DFT results

MnSnS3 (space group Pnma) by r2SCAN+rVV10 => mean Bader charge on manganese atoms 1.34 e, mean Bader charge on tin atoms 1.13 e, mean Bader charge on sulfur atoms -0.82 e
In₃MoO₇ (space group P2₁) by r2SCAN+U => mean Bader charge on indium atoms 1.99 e, mean Bader charge on molybdenum atoms 2.69 e, mean Bader charge on oxygen atoms -1.24 e
Cr₂O₈PaRb (space group C2/m) by r2SCAN meta-GGA => mean Bader charge on rubidium atoms 0.91 e, mean Bader charge on chromium atoms 2.12 e, mean Bader charge on protactinium atoms 3.05 e, mean Bader charge on oxygen atoms -1.02 e
Al₉Co₃Y₂ (space group C2/c) by r2SCAN meta-GGA => mean Bader charge on yttrium atoms 1.47 e, mean Bader charge on cobalt atoms -3.49 e, mean Bader charge on aluminum atoms 0.84 e
CrK₄N₂O₁₀ (space group P2₁/c) by r2SCAN meta-GGA => mean Bader charge on potassium atoms 0.89 e, mean Bader charge on chromium atoms 2.16 e, mean Bader charge on nitrogen atoms 0.89 e, mean Bader charge on oxygen atoms -0.75 e
AuBa₂Ga₂ (space group C2/c) by r2SCAN meta-GGA => mean Bader charge on barium atoms 1.14 e, mean Bader charge on gold atoms -1.32 e, mean Bader charge on gallium atoms -0.48 e
KO₈PuS₂ (space group P-1) by r2SCAN+U => mean Bader charge on potassium atoms 0.90 e, mean Bader charge on plutonium atoms 2.33 e, mean Bader charge on sulfur atoms 4.08 e, mean Bader charge on oxygen atoms -1.42 e
BaAlNbO5 (space group C2/c) by r2SCAN meta-GGA => mean Bader charge on barium atoms 1.61 e, mean Bader charge on aluminum atoms 2.56 e, mean Bader charge on niobium atoms 2.92 e, mean Bader charge on oxygen atoms -1.42 e
Mo₅Nb₆W (space group Immm) by r2SCAN meta-GGA => mean Bader charge on niobium atoms 0.59 e, mean Bader charge on tungsten atoms -0.84 e, mean Bader charge on molybdenum atoms -0.54 e
HSO3F (space group P212121) by r2SCAN+rVV10 => mean Bader charge on hydrogen atoms 0.69 e, mean Bader charge on sulfur atoms 4.07 e, mean Bader charge on oxygen atoms -1.34 e, mean Bader charge on fluorine atoms -0.72 e
AcOPRe (space group P4/nmm) by r2SCAN meta-GGA => mean Bader charge on actinium atoms 2.13 e, mean Bader charge on rhenium atoms 0.22 e, mean Bader charge on phosphorus atoms -0.92 e, mean Bader charge on oxygen atoms -1.43 e
C₂GaSbV₄ (space group P-6m2) by r2SCAN meta-GGA => mean Bader charge on vanadium atoms 1.25 e, mean Bader charge on gallium atoms -0.66 e, mean Bader charge on carbon atoms -1.83 e, mean Bader charge on antimony atoms -0.66 e